{"formula": "Ba2Sr2Se3Te", "sg": "I4/mmm", "xc": "DFT (LDA)", "orientationally averaged effective hole mass (harmonic average) [m_0]": 0.386}
{"formula": "Ga2Al3BAs6", "sg": "Cm", "xc": "LAK", "orientationally averaged effective hole mass (harmonic average) [m_0]": 0.226}
{"formula": "BaCd3O4", "sg": "Cmmm", "xc": "DFT-r2SCAN", "DOS within ~0.2 eV of EF [states/eV per atom]": 0.075}
{"formula": "WBO4", "sg": "I-4", "xc": "WC", "enthalpy of formation [eV atom⁻¹]": -1.95}
{"formula": "CaYAg2Ga4", "sg": "Amm2", "case": "uniaxial [100] strain of -3%", "xc": "PET-MAD-S 1.6 (machine-learned potential)", "strain energy per atom [meV/atom]": 6.058, "uniaxial normal stress (compression negative) [GPa]": -3.265}
{"formula": "C14H8O2", "sg": "P2_1/c", "case": "at p = 0.5 GPa", "xc": "HSE06+D3", "remark": "doubtful", "orientationally averaged effective hole mass (harmonic average) [m_0]": 2.602}
{"formula": "InTlF6", "sg": "R-3", "xc": "DFT-PBEsol", "me* [m_0]": 0.53}
{"formula": "ZrTi5AlAs2", "sg": "Amm2", "xc": "DFT-HSE06", "DOS within ~0.2 eV of EF [states/eV per atom]": 0.267}
{"formula": "W4Mo3", "sg": "I4/mmm", "xc": "EAM (force field)", "atomic volume [Å3/atom]": 15.9}
{"formula": "Ga2B4N5As", "sg": "P3m1", "xc": "HISS", "calculated energy band gap [eV]": 0.00}
{"formula": "Zn2SnSiO6", "sg": "R3", "case": "same cell size and shape as Zn2SnGeO6", "xc": "TASK", "remark": "doubtful", "orientationally averaged effective hole mass (harmonic average) [m_0]": 2.834}
{"formula": "Hf2Zr2S5Se3", "sg": "Pm", "case": "+4.5% shear strain between [100] and [010]", "xc": "HSE06+D3(BJ)", "calculated energy band gap [eV]": 1.09}